## IrSb (P63/mmc), r2SCAN structure
LAK results
remark: the lattice has imaginary phonons at 295 K in one or more functionals
Fermi velocity averaged over the Fermi surface: 9.39 ×10⁵ m/s

## bare Mo(110) versus amorphous Si3N4 with 4.3 NH2 and 4.3 NH per nm², initial uptake of Mo(CO)6 with no inhibitor, precursor at 10 Pa
transition-state theory on rev-vdW-DF2//r2SCAN+rVV10 (no better than guessing on published processes) results
remark: this method missed its lab check on sticking probabilities; first steps on ideal surfaces, not a film's selectivity; one patch of a glass that a learned potential made; the slab has a lower form; this approach missed its lab check on selectivity; uptake on Mo(110) may be too high
log10 of the relative uptake rate on Mo(110) versus Si3N4 at 150 °C: 13.2
log10 of the relative uptake rate on Mo(110) versus Si3N4 at 250 °C: 11.5
log10 of the relative uptake rate on Mo(110) versus Si3N4 at 350 °C: 10.3

## amorphous In-Ga-Zn-O (In:Ga:Zn = 1:2:1), Ga atom (with a share of the trapped electrons; neighbours O at 1.84, 1.91 and 1.97 Å; nearest metal In at 2.55 Å; 2.6 Å from the defect) at an O vacancy holding one H (charge -1; as H on metal; the missing O was bonded to 1 In, 1 Ga and 1 Zn; nearest metals In at 2.0 Å, Zn at 2.1 Å, Ga at 2.6 Å, Ga at 3.2 Å and Zn at 3.5 Å)
LAK on r2SCAN geometries results
remark: such values missed their lab check; a learned potential made the glass; metals trap two of the electrons, and in HSE06 such forms are almost never as stable as charge +1; includes a lasting rearrangement of the glass
gallium-71 quadrupolar coupling C_Q: 28.2 MHz
electric-field-gradient (EFG) asymmetry η: 0.28

## BN (F-43m), Ga on B's site, with the pure elements as reservoirs
DFT-HSE06 results
remark: not checked against measurements
formation energy with the Fermi level at midgap: 4.72 eV
stable charge state q at midgap EF: 0.00 e
formation energy at the VBM for charge state 0: 4.72 eV